Calculated properties

When a surface Al atom (bonded to 5 O, and to Cl of the adsorbate; 1.6 Å below the adsorbate-free surface's top heavy atom) beside reacted SiCl4 (split into Cl3Si (on O) and Cl (on Al)) on hydroxylated α-Al2O3(1-102) substrate with 4.1 × 10¹⁴ terminal and 4.1 × 10¹⁴ bridging OH groups per cm² (adsorbed at an areal density of 0.82/nm²) is calculated with HSE06 ΔSCF on r2SCAN+rVV10 geometries (remark: its lab check passed, but had no case like this; other products may be lower), the ΔEB(Al 2p3/2) relative to the substrate line is 0.32 eV.
We ran PBEsol ΔSCF on r2SCAN+rVV10 geometries on a surface Al atom (bonded to 3 N, and to C of the adsorbate; level with the adsorbate-free surface's top heavy atom) beside intact adsorbed hexafluorobutadiene on bare (10-10) face of AlN (adsorbed at an areal density of 1.08/nm²) (remark: its lab check passed, but had no case like this; at best metastable, as a reacted form is lower) and found that its ΔEB(Al 2p3/2) relative to the substrate line is 0.69 eV.